1. cubic Mn$_{7}$Ni$_{8}$Be in No. 221: r2SCAN total magnetic moment per atom 2.11 μ_B/atom
2. epsilon-NiIn in P6/mmm: r2SCAN total magnetic moment per atom 0.00 μ_B/atom
3. rhombohedral YScO$_{3}$ in No. 161: r2SCAN total magnetic moment per atom 0.00 μ_B/atom
4. ScHTe in P63/mmc: r2SCAN total magnetic moment per atom 0.00 μ_B/atom
5. trigonal Ta$_{6}$C$_{2}$N in No. 162: r2SCAN+rVV10 total magnetic moment per atom 0.00 μ_B/atom
6. cubic Zn$_{8}$TeSe$_{7}$ in No. 216: r2SCAN total magnetic moment per atom 0.00 μ_B/atom
7. tetragonal Fe$_{11}$Co$_{7}$Al$_{2}$ in No. 115: r2SCAN total magnetic moment per atom 1.99 μ_B/atom
8. HfTa3Ni3Al5 in Cm: r2SCAN (remark: the magnetic order is undecided) total magnetic moment per atom 0.00 μ_B/atom
9. tetragonal YSc$_{2}$Hf$_{6}$Al$_{3}$ in No. 123: r2SCAN total magnetic moment per atom 0.00 μ_B/atom
10. hexagonal Hf$_{2}$Nb$_{4}$SnC$_{2}$P$_{3}$ in No. 187: r2SCAN total magnetic moment per atom 0.00 μ_B/atom
11. Mg3Zn3In2N2S6 in Pca21: r2SCAN total magnetic moment per atom 0.00 μ_B/atom
12. orthorhombic SiO$_{2}$ in No. 33: r2SCAN total magnetic moment per atom 0.00 μ_B/atom
13. tetragonal ZnGa$_{2}$GeP$_{4}$ in No. 111: r2SCAN total magnetic moment per atom 0.00 μ_B/atom
14. trigonal MnFeN$_{2}$ in No. 164: r2SCAN total magnetic moment per atom 0.24 μ_B/atom
15. tetragonal Ba$_{2}$YTaO$_{6}$: r2SCAN total magnetic moment per atom 0.00 μ_B/atom
16. orthorhombic HfTaNi$_{2}$Al$_{2}$ in No. 36: r2SCAN total magnetic moment per atom 0.23 μ_B/atom
17. NaSr2CuTi2Ta2O12 in P42/n: r2SCAN total magnetic moment per atom 0.00 μ_B/atom
18. hexagonal Sc$_{3}$InO in No. 194: r2SCAN total magnetic moment per atom 0.31 μ_B/atom
19. orthorhombic CaSnO$_{3}$: r2SCAN total magnetic moment per atom 0.00 μ_B/atom
20. tetragonal MgIn$_{2}$F$_{4}$ in No. 135: r2SCAN+rVV10 total magnetic moment per atom 0.00 μ_B/atom
21. tetragonal Ta$_{8}$Ge in No. 139: r2SCAN total magnetic moment per atom 0.00 μ_B/atom
22. rhombohedral La$_{2}$NBr in No. 166: r2SCAN+rVV10 total magnetic moment per atom 0.00 μ_B/atom
23. rhombohedral Pr$_{3}$Ir$_{7}$Ga$_{2}$ in No. 166: r2SCAN (remark: 4f moments left out) total magnetic moment per atom 0.00 μ_B/atom
24. tetragonal NaLaO$_{2}$ in No. 141: r2SCAN total magnetic moment per atom 0.00 μ_B/atom